Computed values

According to mBEEF, Pt2Te [P63/mmc] has a density of states N(E) averaged over approximately EF ± 0.2 eV of 0.464 states/eV per atom.